* tetragonal FeRuNb<sub>2</sub> [No. 123]: MACE-MPA-0 (machine-learned potential) lowest optical phonon at the zone centre (negative if imaginary) 100.5 cm⁻¹
* MoTe<sub>2</sub>, ultrathin sheet, +4.8% uniaxial strain along a shortest lattice vector: PBEsol (remark: without LO-TO splitting) highest zone-center phonon 293 cm-1